{"formula": "CaRhIrSn2", "sg": "P4/nmm", "case": "(100) surface, 4.4 Å film", "xc": "GGA-PBEsol", "E_vac − EF [eV]": 3.89}
{"formula": "ZrTiSe2Te2", "sg": "Pm", "case": "sheet, 1 layer", "xc": "vdW-DF2", "E_vac − EF [eV]": 5.30}